Computed values

compound; case; functional; remark; result
amorphous HfO2 with 6.7 OH per nm²; "reaction [C6H6N]* + Hf(OiPr)4 → OiPr* + [C6H6N]Hf(OiPr)3 (Hf(OiPr)4 = tetraisopropoxohafnium) at a full inhibitor layer of aniline (bound by aniline + OH* → C6H6N* + H2O; 4.2 per nm²), 1.19 nm² cell"; optB88-vdW//r2SCAN+rVV10; "not checked against measurements; one patch of a glass that a learned potential made"; reaction energy (from the separated reactants to the adsorbed products) -0.74 eV
amorphous Si3N4 with 4.3 NH2 and 4.3 NH per nm², carrying the product of N-H* + Ru(EtCp)(NC4H4) → N-Ru(EtCp)* + pyrrole; reaction Ru(EtCp)* + H2 → RuH* + EtCpH, lateral cell area 1.16 nm², under 10 Pa of gas; transition-state theory on ωB97M-V//r2SCAN+rVV10; "not checked against measurements; a lower path may exist; its edge-sharing tetrahedra may be unusually reactive; one patch of a glass that a learned potential made; the precursor's own reaction is doubtful; the saddle covers only part of the step; the slab has a lower form; with estimated vibrations"; log10 of the rate constant of the reaction from the adsorbed state in s⁻¹ (250 °C) 0.9
bare W(110); "reaction C3H7O* → C3H6O + H* at a full inhibitor layer of isopropanol (bound by iPrOH → C3H7O* + ½ H2; 4.0 per nm²), 1.48 nm² cell"; rev-vdW-DF2//r2SCAN+rVV10; r2SCAN+rVV10 missed its lab check on layers' densities and losses; "activation barrier 0.94 eV; reaction energy (to the adsorbed products) 0.30 eV; reaction energy (to the separated products) 1.56 eV; desorption energy of the gaseous product 1.26 eV"
amorphous WO3 with 4.1 OH per nm² (a model of tungsten's native oxide), carrying the product of O-H* + Ru(dmpd)2 → O-Ru(dmpd)* + Hdmpd; H2 adsorbed, 1.46 nm² cell, gas at 10 Pa; transition-state theory on optB88-vdW//r2SCAN+rVV10; "not checked against measurements; one patch of a glass that a learned potential made; the precursor's own reaction is doubtful"; log10 of the equilibrium fractional coverage by the intact molecule, ignoring reactions (250 °C) -7.5
bare Ru(0001); "reaction MoO2(acac)2 → C10H13MoO6* + H* (by C-H scission; MoO2(acac)2 = bis(acetylacetonato)dioxomolybdenum), 1.57 nm² cell"; optB88-vdW//r2SCAN+rVV10; "not checked against measurements; a structure isn't fully relaxed"; reaction energy (from the separated reactants to the adsorbed products, with the surface annealed) -3.80 eV
model native oxide of Mo: a-MoO₃, 4.1 OH nm⁻²; "bis(ethylcyclopentadienyl)ruthenium adsorbed on a full inhibitor layer of 3-hexyne (bound by hexyne + H* → C6H11*; 2.7 per nm²), less one molecule per cell,, 1.46 nm² periodic slab model"; transition-state theory on HSE06-D3(BJ)//r2SCAN+rVV10; "not checked against measurements; one patch of a glass that a learned potential made; with estimated vibrations"; "Arrhenius activation energy of molecular desorption (250 °C) 0.73 eV; log10 of the rate constant of molecular desorption in s⁻¹ (150 °C) 9.5; log10 of the rate constant of molecular desorption in s⁻¹ (250 °C) 11.2; log10 of the rate constant of molecular desorption in s⁻¹ (350 °C) 12.3"
bare Cu(111); "reaction Ru(PhEt)(Et-chd) → Ru(Et-chd)* + PhEt* (Ru(PhEt)(Et-chd) = (1-ethyl-1,4-cyclohexadiene)(ethylbenzene)ruthenium) at a full inhibitor layer of butanethiol (bound by BuSH → C4H9S* + ½ H2; 6.1 per nm²), less one molecule per cell,, 1.48 nm² cell, gas at 10 Pa"; transition-state theory on rev-vdW-DF2//r2SCAN+rVV10; "not checked against measurements; a surface atom is drawn up, over an unknown barrier; from a constrained structure, not a true saddle; the inhibitors move aside, over an unknown barrier; with estimated vibrations"; log10 of the rate constant of the reaction from the adsorbed state in s⁻¹ (250 °C) -17.7
bare TiN(100); "reaction MoCl5 → MoCl4* + Cl* at a full inhibitor layer of ethanethiol (bound by EtSH → C2H5S* + ½ H2; 5.0 per nm²), less one molecule per cell,, 1.78 nm² cell, gas at 10 Pa"; transition-state theory on optB88-vdW//r2SCAN+rVV10; "not checked against measurements; from a constrained structure, not a true saddle; with estimated vibrations"; "Arrhenius activation energy of the reaction from the adsorbed state (400 °C) 0.75 eV; log10 of the rate constant of the reaction from the adsorbed state in s⁻¹ (400 °C) 7.6; log10 of the reverse rate constant in s⁻¹ (400 °C) 9.1; log10 of the forward rate per site in s⁻¹, ignoring the reverse reaction (400 °C) 4.1"